Simulation summary

r2SCAN+rVV10 run on cubic BaNbO3 (100) deposited on monoclinic HfO2 (111) (remark: this method failed a lab check: work of separation) finished: W_sep = 1.27 J/m^2